First-principles data

According to r²SCAN, a B substitutional on O in monoclinic HfO2 (4e site, 3 Hf + 1 O neighbors, mean distance 2.19 Å) has a distance between B and its nearest neighbor Hf in the -2 charge state of 2.15 angstrom, a magnitude of the B displacement from its lattice site for defect charge -2 of 0.86 angstrom, a distance between B and its nearest neighbor Hf in the -3 charge state of 2.15 angstrom and a magnitude of the B displacement from its lattice site for defect charge -3 of 0.92 angstrom.